{"formula": "Al2SbBi", "sg": "No. 122", "case": "constrained to the Ga2SbBi lattice", "xc": "DFT (r2SCAN)", "calculated minimum direct energy gap [eV]": 1.120}
{"formula": "Mo2InSn3", "sg": "No. 42", "xc": "DFT (PBEsol)", "remark": "without LO-TO splitting", "ω_max(Γ) [cm⁻¹]": 225}
{"formula": "Ag2HgGeSe2Te2", "sg": "No. 42", "xc": "HISS", "calculated minimum direct energy gap [eV]": 0.540}
{"formula": "AuAgIn4", "sg": "No. 10", "case": "constrained to the AuAgSn4 lattice", "xc": "hybrid DFT (HSE06)", "electronic density of states near the Fermi level (within about 0.2 eV) [states/eV per atom]": 0.352}